Compound; Functional; Remark; Minimum thermal conductivity κ_min at 300 K from the Cahill model [W/m-K]; Glass-limit thermal conductivity from Cahill's formula for T ≫ ΘD [W/m-K]; Longitudinal acoustic (LA) sound velocity vLA [km s⁻¹]; vT [km s⁻¹]
a-Nb-Ti-Zr-O (cation ratio Nb:Ti:Zr = 35:35:30); r²SCAN+rVV10; a learned potential made the glass; 1.0; 1.2; 5.47; 2.96